With r2SCAN meta-GGA, we obtain for AgCdCuSe$_{4}$Si (#82) (lattice parameters set to AgCuZnSiSe$_{4}$ values) a computed smallest direct gap of 0.941 eV. Calculations on RbRhSe$_{2}$ (#160) with rev-vdW-DF2 yield a computed band gap of 0.72 eV. Calculations on BaSrTeBr2 (P2/m) with rVV10 yield a bulk modulus of 20 GPa. Calculations on SbScSnTe$_{4}$ (#160) (uniaxial ε_[0001] = +2%, ε$_{⊥}$ = 0) with rVV10 yield a lowest optical phonon at the zone centre (negative if imaginary) of 28.80 cm⁻¹. With rev-vdW-DF2, we obtain for LaRu (Pm-3m) a bulk modulus of 100 GPa. Calculations on ClCsF$_{2}$ (#58) with r2SCAN meta-GGA yield a volume of 26.4 Å³/atom. Calculations on OsTi$_{2}$ (#164) with DFT (PBEsol) yield a net moment of 0.27 μB/atom. Calculations on LaAgIn3 (I4mm) with r2SCAN meta-GGA yield a volume of 25.6 Å³/atom. With DFT (PBEsol), we obtain for HRb (#194) (lattice parameters set to CsH values) a static permittivity of 10.2. With r2SCAN meta-GGA, we obtain for B$_{8}$CaNb$_{2}$Sr (#71) an energy of formation of -0.50 eV/atom. With HSE06 hybrid DFT, we obtain for CuBC4N4 (P-43m) a computed band gap of 4.81 eV. Calculations on Cr$_{6}$N$_{2}$PdPt (#225) (shear strain of +6.75% between the [001] and [110] directions) with r2SCAN meta-GGA (remark: doubtful) yield a lowest optical phonon at the zone centre (negative if imaginary) of 70.07 cm⁻¹.